Simulation summary

| Formula | System | Theory | Remark | net Ir atom uptake per ALD cycle at 300 °C [atoms/nm²] | net Ir atom uptake per ALD cycle at 400 °C [atoms/nm²] |
|---|---|---|---|---|---|
| thermal-mode ALD Ir on Ir(100) (precursor: Ir(CH2CHCH2)(CO)3, co-reactant: CH3OH) | doses: 10 Pa for 2 s then 100 Pa for 10 s, with 5 s purges | a mean-field microkinetic model on optB88-vdW//rev-vdW-DF2 (worse than guessing on published processes) | this model missed its lab check; the precursor already loosens a ligand as it lands; the model has no sink for the precursor's carbon, so any that stays limits growth; unlimited, CVD-like growth from an endless supply of gas, with solid C favoured | 18 | 170 |